Simulation summary

Task: estimate the Stillinger-Weber (force field) result for trigonal ordered Hg0.375Zn0.625S (P3m1).
Answer: bulk modulus 87 GPa

Q: What does PBE give for hexagonal RbF (P63/mmc)?
A: The bulk modulus is 20 GPa.
As measured, RbF (NaCl structure, Fm-3m) has a bulk modulus of 27.72 GPa (298 K, from single-crystal elastic constants).

Q: What does PBE give for tetragonal NbTiN2 (P4/mmm)?
A: The bulk modulus is 290 GPa.

Q: What does r²SCAN give for trigonal ZrWC (P3m1)?
A: The bulk modulus is 232 GPa.

Task: estimate the r²SCAN+D3(BJ) result for B2 LiMg (Pm-3m).
Answer: bulk modulus 28 GPa

Q: What does MACE-MPA-0 (machine-learned potential) give for trigonal BeZn5S5Te (P3m1)?
A: The bulk modulus is 67 GPa.

Q: What does r²SCAN give for ilmenite-type NaNbO3?
A: The bulk modulus is 87 GPa.
In experiments on NaNbO3 (Pbcm), the bulk modulus is 157.5 GPa (298 K).

Task: estimate the rigid-ion Morse (force field) result for orthorhombic BaSrZr2O6 (Pmm2) (remark: doubtful).
Answer: bulk modulus 181 GPa

Task: estimate the MACE-MPA-0 (machine-learned potential) result for cubic MgAl2O4 (Fd-3m) (on the lattice of MgRh2O4).
Answer: bulk modulus 84 GPa
As measured, unstrained MgAl2O4 (spinel, Fd-3m) has a bulk modulus of 197.9 GPa (298 K, adiabatic, from single-crystal constants).

Q: What does CHGNet 0.3.0 (machine-learned potential) give for ScBi2FeO6 (R3)?
A: The bulk modulus is 85 GPa.

Q: What does PBEsol give for ZnO?
A: The bulk modulus is 146 GPa.
When it is measured, the bulk modulus is 138.9 GPa (zincite, polycrystal, 298 K, isothermal, 99% dense, ultrasonic interferometry).

Task: estimate the PBE result for tetragonal Ga2NP (P-4m2).
Answer: bulk modulus 109 GPa

Task: estimate the rigid-ion Morse (force field) result for cubic NiO (F-43m).
Answer: bulk modulus 143 GPa
Experimentally, NiO (bunsenite, Fm-3m) has a bulk modulus of 195 GPa (adiabatic, compression data refitted with Birch-Murnaghan equation).

Task: estimate the PBEsol result for tetragonal ZrH2.
Answer: bulk modulus 141 GPa
When it is measured, the bulk modulus is 125 GPa.

Q: What does PET-MAD-S 1.6 (machine-learned potential) give for K2ZrWS6 (P4/mmm)?
A: The bulk modulus is 79 GPa.

Q: What does optB88-vdW give for hexagonal WMoSe2Te2 (P-6m2)?
A: The bulk modulus is 42 GPa.

Task: estimate the PET-MAD-S 1.6 (machine-learned potential) result for tetragonal CuTlSn2P4 (I-4).
Answer: bulk modulus 68 GPa

Task: estimate the rev-vdW-DF2 result for ZrSSe (P3m1).
Answer: bulk modulus 35 GPa

Q: What does Stillinger-Weber (force field) give for trigonal CdZn5Te6 (P3m1)?
A: The bulk modulus is 50 GPa.

Task: estimate the SevenNet-0 (machine-learned potential) result for tetragonal Fe5CoPtCu (P4/mmm).
Answer: bulk modulus 177 GPa

Task: estimate the PET-OMat-S (machine-learned potential) result for Ir4GeSi3 (Pm).
Answer: bulk modulus 198 GPa

Task: estimate the MACE-MPA-0 (machine-learned potential) result for NbZr2TiO8 (C2/m).
Answer: bulk modulus 191 GPa

Task: estimate the PBEsol+D3 result for hexagonal ZnTe (P63mc).
Answer: bulk modulus 55 GPa
Experiment gives ZnTe (F-43m) a bulk modulus of 50.9 GPa.

Q: What does r²SCAN give for fluorite-type AuIn2?
A: The bulk modulus is 69 GPa.